Computed values

Compound	Symmetry	Method	Number of 4s electrons per germanium atom in filled states	DOS-weighted average of E − EF over occupied Ge 4s states [eV]	Number of 4p electrons per germanium atom in filled states	DOS-weighted average of E − EF over occupied Ge 4p states [eV]
BaLaGe₂	No. 63	DFT (r2SCAN)	1.5	-8.35	3.0	-2.44